Q: What does DFT-PBEsol give for ordered CdS0.2Te0.8 (space group I-4m2)?
A: The heat of formation is -0.4 eV/atom.

Task: estimate the DFT-PBEsol result for ZnRuCs2C6N6 (space group Fm-3m).
Answer: heat of formation -0.2 eV/atom

Task: estimate the SevenNet-0 (machine-learned potential) result for HfSi2C3 (space group Imm2).
Answer: heat of formation -0.2 eV/atom

Task: estimate the PET-MAD-S 1.6 (machine-learned potential) result for Sc2Ge (space group P4/nmm).
Answer: heat of formation -0.7 eV/atom